With r2SCAN+rVV10, we obtain for a free-standing ZrO2 slab (parent phase: antipolar orthorhombic Pbca, orientation: (011), cation layers: 3) (Miller indices referred to a 10.1 × 5.3 × 5.1 Å cell, clean surface) (remark: not checked against measurements; the film left that phase as it relaxed, and what it became depends on the search) an excess stress per surface in the direction of the 7.32 Å cell edge (positive values tensile) of 0.41 N/m.